DFT results

Crystal  Symmetry  System  Theory  Result
Pt₂Sb₃Te  P2₁  -  r2SCAN+rVV10  bulk modulus B0 113 GPa
GaTi₃Ge₂Sb₂Te  P-4m2  -  DFT-r2SCAN  elastic shear modulus 63 GPa; E-modulus 152 GPa
Mg₂ThSi₂  P-3m1  elements: metals  DFT-r2SCAN  lowest E_f (antisite pair) 3.00 eV
Ce₃P₄O₁₆  P1  -  r2SCAN+U  net spin moment 0.0 μ_B/atom